DFT results

At the harmonic transition-state theory on RPBE//rev-vdW-DF2 level, CH3C(O)2CHC(CH3)O(ads) → CH3C(CH)O(ads) + CH3C(O)O(ads) on Ni(111) shows a log10(kf/s⁻¹) at 200 °C of 11.8, a log10(kf/s⁻¹) at 300 °C of 12.1, a log10(kf/s⁻¹) at 400 °C of 12.3 and a log10(k_rev/s⁻¹) at 300 °C, per site at unit coverages of -7.2.
At the RPBE//PBE0-D3(BJ) level, the gas-phase reaction CH3CH(CH3)NCHCHO → CH3CHCH2 + NHCHCHO (remark: not checked against measurements) shows a heat of reaction, ΔH, at 298 K of 67.5 kJ/mol.
At the DFT (PBEsol) level, yttrium replacing boron in zinc-blende BP (neutral, Y relaxed off the site) (remark: from a small supercell, whose images affect the defect strongly) shows an Y–P distance for the 3 nearest P atoms among the neighbors of Y and of its initial site of 2.42 Å, an Y–P bond-stretching force constant k (3 closest P among the neighbours of Y and of its original site) of 14.4 eV/Å², an Y–B distance for the 3 nearest B atoms among the neighbors of Y and of its initial site of 2.60 Å, an Y–B bond-stretching force constant k (3 closest B among the neighbours of Y and of its original site) of 3.2 eV/Å², an Y–P distance (4th nearest P among the neighbors of Y and of its original site) of 2.77 Å and an Y–P bond-stretching force constant (4th closest P atom among the neighbours of Y and of its original site) of 5.2 eV/Å².
At the LDA on PBEsol geometries level, randomly placed Al atoms on Cu sites in CuAl2 (I4/mcm) (11.9 per 100 lattice sites, or 36% of the Cu sites) shows a Fermi-level DOS per atom of 0.29 states/(eV atom).
At the DFT (r2SCAN) level, a hydrogen interstitial paired with lanthanum replacing aluminum in alpha-Al2O3 (R-3c) (charge +1, C1 symmetry, local vibrational mode: the highest of 2, mainly a stretch of O-H) shows a fractional contribution of the defect's hydrogen atom to the kinetic energy of the mode of 0.94, a mode kinetic energy fraction on O at 0.98 Å from the defect's H of 0.06 and an angle between the c axis and the displacement of the defect H atom of 39 °.
According to B3LYP-D4/C-PCM, the intermediate in the aqueous cleavage of the Si-O bond of Si(OH)2F-OSiH3 (a cluster model of SiO2) by acid hydrolysis with H3O⁺ (1 further explicit water, etchant at 1 mol/L, associative path; at this point: adduct) has a d(Si–O) for the bond to the leaving group of 1.804 Å.
At the hybrid DFT (HSE06) level, NiMo3B3 (Cmcm) (r2SCAN structure, axes a < b < c) shows a ρ₀λ product along a (constant mean free path approximation) of 15.9 ×10⁻¹⁶ Ω m², a ρλ along the b axis at constant λ of 13.7 ×10⁻¹⁶ Ω m², a ρλ along the c axis at constant λ of 15.1 ×10⁻¹⁶ Ω m² and a ρ×λ figure of merit (constant mean free path, from the isotropic average of the conductivity tensor) of 14.8 ×10⁻¹⁶ Ω m².
At the r²SCAN+rVV10 level, MgCp2 adsorbed on TiN(111), with a full layer of NH in the places of the next N (coverage 1.08 per nm², intact) (remark: an idealized termination) shows a shortest nonbonded H···H distance between adsorbate and surface of 2.05 Å.
At the ωB97M-V/C-PCM//B3LYP-D4 level, aqueous-phase Nb–O bond scission by HF + H3O⁺ in the Nb2O5 model cluster NbO(OH)2-ONbO(OH)2 (3 further explicit waters, etchant at 1 mol/L, its parts already together, a path on which the metal first binds the new group) (remark: this method missed its lab check; the change with temperature is unreliable; the metal has fewer neighbors than in many solids, so may react far more easily than its film; the metal may hold too few waters; ωB97M-V's barriers on metals are below measured ones; forms with a further bridge, which can be much lower, were left out) shows a log10 of the Eyring rate constant per bond (s⁻¹) at 80 °C and 1 M preassociated etchant of 7.6.
At the DFT (r2SCAN) level, an O atom (bonded to 2 In and 2 Zn at 1.98 to 2.21 Å) in amorphous In-Ga-Zn oxide (In:Ga:Zn = 2:1:3) (defect-free, quenched sample 1) (remark: such values missed their lab check; a learned potential made the glass) shows a ¹⁷O quadrupolar coupling constant C_Q of 2.18 MHz and an electric-field-gradient (EFG) asymmetry η of 0.52.
At the DFT (PBEsol) level, the band of the bend of GeH bonded to three Si (2 modes per cell) at the reacting site after the step SiH3CH3(g) → SiH2CH3* + H* (at neighbouring atoms of two dimers in one row (bare Ge and bare Ge)) on clean, 2×1-reconstructed (001) face of silicon (2.4 nm² cell) (remark: the product may have lower forms) shows an intensity-weighted average harmonic wavenumber of 542 cm⁻¹.
According to hybrid DFT (HSE06), the gallium self-interstitial in ZnGaInO4 (P2/m) (with its cations ordered, net spin 1 μB at charge +2 and 0 μB at charge +1, in a metastable form at charge +2) (remark: one charge is never the lowest (negative U); the same atoms are lower as another defect) has a configuration coordinate displacement ΔQ for the +2/+1 transition of 1.62 amu^½ Å and a max. atomic displacement, +2/+1 of 0.11 Å.